CHGNet 0.3.0 (machine-learned potential) run on epsilon-Ag3Sn (Pmmn), (100) surface, 9.6 Å film finished: surface energy σ = 0.29 J/m2